Calculated properties

NNi<sub>6</sub>Y<sub>3</sub> [Pm, monoclinic] / r2SCAN meta-GGA / ΔE<sub>f</sub>: -0.59 eV atom⁻¹